Simulation summary

MnH₂Cl₄ in C2/m by HSE06 hybrid DFT -> calculated energy gap 4.65 eV
Ca4CoNi2C5 in C2/m by r2SCAN meta-GGA -> net magnetic moment μ 0.00 Bohr magnetons per atom
YCoSn in C2/m by r2SCAN meta-GGA -> modulus of the Co atomic spin moment with SO coupling 0.67 Bohr magnetons
C₂₀H₂₀I₃N₄O₂Re in P1̄ by r2SCAN+rVV10 shifted to the HSE06 gap -> index of refraction at 40° to the a-axis for a wavelength of 589 nm 1.93, index of refraction at 51° to the a-axis for a wavelength of 589 nm 2.00, 589 nm refractive index for polarization 37° off the c-axis 2.45
GaSn₅ in Cmmm by r2SCAN meta-GGA -> hyperbolic window width 0.00 eV, average interband ε₂ between 800 and 2500 nm 44
Pt₄InSn₁₂ in Im3̄ by r2SCAN meta-GGA -> stiffness matrix element C11 126 GPa, stiffness matrix element C12 58.6 GPa, stiffness matrix element C44 9.7 GPa
Rb₄U₃O₈(AsO₄)₂ in P2₁/m by r2SCAN meta-GGA -> hull distance 0.0 meV/atom, crystal binding energy relative to isolated atoms 5.41 eV per atom, density 5.58 g cm⁻³, spin-orbit-corrected formation energy per atom -2.603 eV per atom
PdPt₂Bi₂ in R3̄m by r2SCAN meta-GGA -> interband ε2 at 0.5 eV 49, interband ε2 at 0.75 eV 56, interband ε2 at 1 eV 38, interband ε2 at 1.25 eV 31, interband ε2 at 1.5 eV 23, interband ε2 at 2 eV 17
Ba₂MgZn₃Sn₄ in P4̄m2 by r2SCAN meta-GGA -> interband ε2 at 0.5 eV 27, interband ε2 at 0.75 eV 16, interband ε2 at 1 eV 11, interband ε2 at 1.25 eV 12, interband ε2 at 1.5 eV 16, interband ε2 at 2 eV 21
K₂TlNpBr₆ in P2₁/c by r2SCAN+U -> E_f -1.79 eV per atom
Y₃Ru₂Sn in P4/mmm by r2SCAN meta-GGA -> worst-axis resistivity scaling figure of merit ρ0 × λ 18.2 ×10⁻¹⁶ Ω m²
V₂Fe₄Al₃ in P3̄m1 by r2SCAN meta-GGA -> V/N 12.4 Å^3/atom
Cs₂CrTiS₄ in Fddd by r2SCAN+rVV10 shifted to the HSE06 gap -> calculated E_onset − Eg 0.07 eV, photon energy at which the direct absorption coefficient reaches 10 μm⁻¹ 3.35 eV, direct absorption coefficient at 589 nm 4.1 per μm, ideal PCE at 0.5 μm absorber thickness (direct transitions only) 23.9 %
KCeMnWO6 in R3m by r2SCAN+U -> modulus of the Ce atomic spin moment with SO coupling 0.94 Bohr magnetons, modulus of the Mn atomic spin moment with SO coupling 4.11 Bohr magnetons
Mn₃V(PO₄)₄ in Pm by r2SCAN+U shifted to the HSE06 gap -> static refractive index n(0) 1.92, high-frequency dielectric constant 3.70, index of refraction n for 589 nm light 2.29, Δn (long-wavelength limit) 0.090, optical anisotropy Δn (589 nm) 0.525, photon energy at which the direct absorption coefficient reaches 1 μm⁻¹ 2.00 eV
K₂CdUS₄ in P2/m by r2SCAN+rVV10 -> net magnetic moment μ 0.25 Bohr magnetons per atom
Mg₂ZrFeRh₄ in P4/mmm by r2SCAN meta-GGA -> E_f -0.62 eV per atom
copper indium diselenide (CuInSe₂) in P3m1 by r2SCAN+rVV10 -> small-sphere absorption in water over the 400–700 nm range 8.8 μm²/μm³, small-sphere absorption in water over the 700–1350 nm range 1.8 μm²/μm³
GdPdSb in P6₃mc by r2SCAN meta-GGA -> stiffness matrix element C11 158 GPa, stiffness matrix element C12 88.1 GPa, stiffness matrix element C13 57.4 GPa, stiffness matrix element C33 121 GPa, stiffness matrix element C44 54.2 GPa
CrBON in Pmc2₁ by r2SCAN meta-GGA -> maximum local spin magnetic moment μ_spin within a sphere 2.58 Bohr magnetons, stabilization energy of the best altermagnetic state over the best competing magnetic state -2.0 meV per magnetic atom
K2CuF4 in Cmce by r2SCAN+U -> K 3p electron count per atom (filled states) 6.0, centre of gravity of the occupied K 3p states with respect to the top of the valence band -11.23 eV, Cu 3d electron count per atom (filled states) 9.1, centre of gravity of the occupied Cu 3d states with respect to the top of the valence band -2.83 eV, F 2p electron count per atom (filled states) 5.8, centre of gravity of the occupied F 2p states with respect to the top of the valence band -2.71 eV
Hf₂NiIr₃Si₄ in P4̄m2 by r2SCAN meta-GGA -> average interband ε₂ between 800 and 2500 nm 33
zinc metagermanate (ZnGeO₃) in Pmma by r2SCAN shifted to the HSE06 gap -> photon energy at which the direct absorption coefficient reaches 1 μm⁻¹ 4.04 eV, calculated E_onset − Eg 1.08 eV, photon energy at which the direct absorption coefficient reaches 10 μm⁻¹ 5.20 eV, direct absorption coefficient at 589 nm 0.00 per μm, ideal PCE at 0.5 μm absorber thickness (direct transitions only) 0.7 %
Mg2Zn2Ga7 in C2/m by r2SCAN meta-GGA -> 450 nm reflectance 82 %, 550 nm reflectance 82 %, 633 nm reflectance 82 %, 650 nm reflectance 82 %
Ca₃GaAs₃ in Pnma by r2SCAN meta-GGA -> electron effective mass along [010] 0.14 m_0, a-axis electron effective mass 0.58 m_0, me* along c 2.6 m_0
K₄Sc₃GaO₈ in R3̄m by r2SCAN meta-GGA -> ab-plane effective electron mass 0.42 m_0, me* along c 0.95 m_0
Sc6GaP2Se3 in C2/m by r2SCAN meta-GGA (remark: metallic, and in good metals electrons carry most of the heat) -> ratio of bulk modulus to shear modulus 1.57, longitudinal wave velocity 6.04 km s⁻¹, vt 3.54 km s⁻¹, vm 3.93 km s⁻¹, θD 431 K, minimum lattice thermal conductivity 0.99 W/(m K)
C4H8GeO8 in P21/c by r2SCAN+rVV10 -> VB1–VB2 splitting 0.00 eV
Ba₂ZnSi₂S₇ in C2/c by r2SCAN+rVV10 -> modulus of rigidity 20.4 GPa, modulus of elasticity in tension 53.1 GPa, lateral contraction ratio ν 0.30, density 3.42 g cm⁻³, modulus of hydrostatic compression 43.7 GPa, A^U 0.60
Na₂CrHf₂S₆ in C2/m by r2SCAN with spin–orbit coupling -> magnetocrystalline anisotropy constant 0.045 MJ/m³, MAE 0.066 meV per magnetic atom
Ca₂Co₅Si₄ in Fmmm by r2SCAN meta-GGA -> plasma frequency 2.66 eV, root-mean-square Fermi velocity 3.63 ×10⁵ m/s, bulk resistivity × electron mean free path 29.2 ×10⁻¹⁶ Ω m², ωp,min 1.42 eV, largest principal plasma frequency 4.08 eV, ρλ along the most favorable axis 14.3 ×10⁻¹⁶ Ω m²
CuZnS2 in R3m by r2SCAN meta-GGA -> optical dielectric constant (real part, 633 nm) -0.22, ε2 at 633 nm 0.57